NiSi (space group Pnma), Ir migration by the vacancy mechanism, on Ni's site, paired with a vacancy of Ni, axes b < a < c
functional: r²SCAN
Bader charge on Ir at the saddle point: -1.85 e
μ(Ir) at the transition state: 0 μB
relaxation volume at the saddle point: 4.8 Å³
shortest Ir–Si separation in the transition-state geometry: 2.27 Å
shortest Ir–Ni separation in the transition-state geometry: 2.79 Å

TaC (space group Fm-3m), Ir on C's site
functional: r²SCAN
q$_{Bader}$(Ir): -1.56 e
local magnetic moment on Ir: 0 μB
relaxation volume: 15.0 Å³
shortest Ir-Ta interatomic distance: 2.45 Å
shortest Ir-C interatomic distance: 3.19 Å

amorphous Ta$_{3}$N$_{5}$ with one added Ir atom, charge +2, mean over cells
functional: r²SCAN
remark: a learned potential made the glass; charge or spin leaves the guest in some cells
Bader net charge q$_{B}$ of Ir at the initial site of the migration path: 0.88 e
total magnetic moment in the initial state of migration: 1 μB
d$_{NN}$(Ir) in the initial state of migration: 2.01 Å
strain energy of the glass in the initial state of migration: 2.65 eV

Ni3Si (space group Pm-3m), Ir on Ni's site
functional: r²SCAN
q$_{Bader}$(Ir): -1.14 e
local magnetic moment on Ir: 0.04 μB
relaxation volume: 5.6 Å³
shortest Ir-Si interatomic distance: 2.48 Å
shortest Ir-Ni interatomic distance: 2.52 Å